Simulation summary

monoclinic intermetallic La5Pt4 [C2/m, No. 12], (31-2) facet
functional: r²SCAN
vacuum work function: 3.05 eV